Formula & Case & Method & Remark & Result \\
\hline
Co(CO)$_3$(NO)* → Co(CO)$_3$* + NO* on N-precovered, Si-terminated CoSi$_2$(111) (5.4 N/nm²) & lateral cell area: 1.12 nm² & rev-vdW-DF2 & this method missed its lab check on clean surfaces' barriers; the layer has a lower arrangement that the search missed; the barrier may be too high, as the path starts above the reactants' lowest state; the saddle has no imaginary mode on a rigid slab; the surface itself rearranges; the layer rearranges into a higher form than its reference, and a lower one may exist; may include a further rebuilding of the surface; the layer is metastable & E$_a$,app (from the gas-phase reactant) -0.98 eV \\
reaction Ir(C2H4)2(Cp)* → Ir(C2H4)(Cp)* + C2H4* on Ir(211) precovered with 7.7 CO per nm² & lateral cell area: 1.82 nm² & optB88-vdW//rev-vdW-DF2 & the same calculation in rev-vdW-DF2 missed its lab check on clean surfaces' barriers; any barrier to entering the layer is left out & E$_a$,app (from the gas-phase reactant) -1.73 eV \\
surface reaction RuOF$_4$_ads → RuOF$_3$_ads + F_ads on Ru(0001) with 9.8 × 10¹⁴ cm⁻² of preadsorbed O & lateral cell area: 1.02 nm² & rev-vdW-DF2 & this method missed its lab check on clean surfaces' barriers; the barrier may be too high, as the path starts above the reactants' lowest state; the layer rearranges into a higher form than its reference, and a lower one may exist; the path may rise further; only an estimate, as no saddle converged & E$_a$,app (from the gas-phase reactant) -1.24 eV \\
the reaction HCHO* → CH2* + O* on Rh(111) precovered with 1.9 acac per nm² & 1.57 nm² cell, acac: acetylacetonate & rev-vdW-DF2 & this method missed its lab check on clean surfaces' barriers; any barrier to entering the layer is left out & E$_a$,app (from the gas-phase reactant) -0.01 eV \\
reaction TiI4* → TiI3* + I* on Al-terminated γ-TiAl(110) precovered with 17.5 Al per nm² & lateral cell area: 1.37 nm² & rev-vdW-DF2 & this method missed its lab check on clean surfaces' barriers; DFT didn't follow the whole path & E$_a$,app (from the gas-phase reactant) -2.04 eV \\
dissociation step Ru(CO)$_5$(a) → Ru(CO)$_4$(a) + CO(a) on the Al-terminated RuAl(100) slab with extra Al preadsorbed at an areal density of 14.9 nm⁻² & lateral cell area: 1.61 nm² & rev-vdW-DF2 & this method missed its lab check on clean surfaces' barriers; the surface itself rearranges; the layer is metastable; further bonds break past the saddle & E$_a$,app (from the gas-phase reactant) -2.20 eV; ΔE$_{TS}$ relative to the clean surface (gas-phase reference for both) -0.30 eV \\
dissociation of adsorbed SiH$_3$CH$_3$ into adsorbed SiH$_2$CH$_3$ and H on Co/Si-terminated CoSi(100) with 20.5 preadsorbed Co atoms per nm² & lateral cell area: 1.17 nm² & RPBE//rev-vdW-DF2 & only an estimate, as no saddle converged & E$_a$,app (from the gas-phase reactant) -0.98 eV; ΔE$_{TS}$ relative to the clean surface (gas-phase reference for both) -0.68 eV \\
reaction Ti(CH3)2Cp2* → Ti(cyclo[CCHCHCHCH])(CH3)2(Cp)* + H* on Si-terminated C54-TiSi2(111) precovered with 8.8 Si per nm² & lateral cell area: 1.82 nm² & RPBE//rev-vdW-DF2 & the search may have missed a lower arrangement of the layer & E$_a$,app (from the gas-phase reactant) 1.49 eV \\
splitting of surface-bound SiH$_2$Cl$_2$ into adsorbed SiH$_2$Cl and one chlorine adatom on the silicon-terminated (10-12) face of NbSi$_2$ precovered with 16.3 fluorine atoms per square nanometer & lateral cell area: 1.53 nm² & r²SCAN+rVV10//rev-vdW-DF2 & the same calculation in rev-vdW-DF2 missed its lab check on clean surfaces' barriers; the layer has a lower arrangement that the search missed; the barrier may be far too high, as the path may not begin at the reactant's lowest pose; the surface itself rearranges; counts from the reactant's rearranged layer; the top may be too high, as its layer is in a higher form than the reactant's; may include a further rebuilding of the surface & E$_a$,app (from the gas-phase reactant) 5.53 eV \\
reaction SiH3N(CH3)2* → N(CH3)2* + SiH3* on Si-terminated MnP-type RhSi(011) (axes b < a < c) precovered with 20.2 Rh per nm² & lateral cell area: 1.58 nm² & r²SCAN+rVV10//rev-vdW-DF2 & the same calculation in rev-vdW-DF2 missed its lab check on clean surfaces' barriers; the path may rise further; only an estimate, as no saddle converged; a reactant or product has no intact minimum; further bonds break past the saddle & E$_a$,app (from the gas-phase reactant) -0.65 eV \\
Al(acac)(CH$_3$)$_2$* = Al(CH$_3$)$_2$* + acac* over Co(0001) & acac: acetylacetonate & RPBE//rev-vdW-DF2 & a lower path, on which other bonds change too, may exist; only an estimate, as no saddle converged; further bonds break past the saddle & E$_a$,app (from the gas-phase reactant) 2.87 eV \\
formation of SiHCl$_2$* and Cl* from SiHCl$_3$* on the Ni/Si-terminated NiSi(111) slab with CH$_2$CHCH$_2$ preadsorbed at a surface density of 1.7 nm⁻² & lateral cell area: 1.16 nm² & r²SCAN+rVV10//rev-vdW-DF2 & the same calculation in rev-vdW-DF2 missed its lab check on clean surfaces' barriers; any barrier to entering the layer is left out; the saddle is mainly another motion than the bond's breaking & E$_a$,app (from the gas-phase reactant) -0.30 eV \\
the reaction Mo(CO)6* → Mo(CO)5* + CO* on Mo/Si-terminated tetragonal MoSi2(110) & - & RPBE//rev-vdW-DF2 & DFT didn't follow the whole path; the saddle is mainly another motion than the bond's breaking & E$_a$,app (from the gas-phase reactant) 0.99 eV \\
reaction Pt(CH2CHCH2)2* → Pt(CH2CHCH2)(CH2CHCH)* + H* on Si-terminated PtSi(011) (axes b < a < c) precovered with 3.8 CH2CHCH2 per nm² & lateral cell area: 1.58 nm² & optB88-vdW//rev-vdW-DF2 & the same calculation in rev-vdW-DF2 missed its lab check on clean surfaces' barriers; the layer rearranges into a higher form than its reference, and a lower one may exist; any barrier to entering the layer is left out & E$_a$,app (from the gas-phase reactant) -1.04 eV \\
reaction Mo(CH2CHCH2)Cp(CO)2* → Mo(cyclo[CCHCHCHCH])(CH2CHCH2)(CO)2* + H* on Mo(321) precovered with 6.6 CO per nm² & lateral cell area: 1.67 nm² & RPBE//rev-vdW-DF2 & the barrier may be far too high, as the path may not begin at the reactant's lowest pose; the barrier may be too low, as DFT didn't follow the whole path; any barrier to entering the layer is left out & E$_a$,app (from the gas-phase reactant) 0.90 eV \\
the reaction Al(CH3)2Cl* → Al(CH3)Cl* + CH3* on Al-terminated Al3Ta(110) precovered with 5.7 I per nm² & 1.4 nm² cell & r²SCAN+rVV10//rev-vdW-DF2 & the same calculation in rev-vdW-DF2 missed its lab check on clean surfaces' barriers; the surface itself rearranges; the saddle is mainly another motion than the bond's breaking & E$_a$,app (from the gas-phase reactant) -0.44 eV \\
SiHCl$_3$* → SiCl$_3$* + H* over Si-terminated TaSi$_2$(10-12) in the presence of 7.9 CH$_3$O per nm² & lateral cell area: 1.53 nm² & optB88-vdW//rev-vdW-DF2 & the same calculation in rev-vdW-DF2 missed its lab check on clean surfaces' barriers; the layer has a lower arrangement that the search missed; the surface itself rearranges; counts from the reactant's rearranged layer; the search may have missed a lower arrangement of the layer; may include a further rebuilding of the surface; the barrier may be too low, as DFT didn't follow the whole path & E$_a$,app (from the gas-phase reactant) -0.09 eV \\
the reaction IrF6* → IrF5* + F* on Si-terminated IrSi(011) (axes b < a < c) precovered with 3.8 N(CH3)2 per nm² & 1.57 nm² cell & optB88-vdW//rev-vdW-DF2 & the same calculation in rev-vdW-DF2 missed its lab check on clean surfaces' barriers; the layer rearranges into a higher form than its reference, and a lower one may exist; any barrier to entering the layer is left out & E$_a$,app (from the gas-phase reactant) -4.74 eV \\